When the gas-phase ion-pair formation e⁻ + MoO(OEt) → Mo(OEt)⁺ + O⁻ + e⁻ is calculated with B2GP-PLYP-D3(BJ)//ωB97X-D3(BJ) (remark: not checked against measurements), the thermochemical threshold at 0 K is 12.51 eV.
We ran B2GP-PLYP-D3(BJ)//ωB97X-D3(BJ) on the gas-phase dissociative electron attachment e⁻ + B(OEt) → B⁻ + OEt (remark: not checked against measurements; a structure keeps a stray imaginary mode) and found that its thermochemical threshold at 0 K is 5.99 eV.
When the gas-phase electron-impact dissociative ionization e + GaHI → GaI⁺ + H + 2e is calculated with CCSD(T)//ωB97X-D3(BJ) (remark: not checked against measurements), the thermochemical threshold at 0 K is 10.13 eV.
When the gas-phase dissociative ionization e⁻ + W(SiMe3)F5 → W(SiMe3)F4 + F⁺ + 2 e⁻ is calculated with r²SCAN-D4//ωB97X-D3(BJ) (remark: not checked against measurements), the thermochemical threshold at 0 K is 22.10 eV.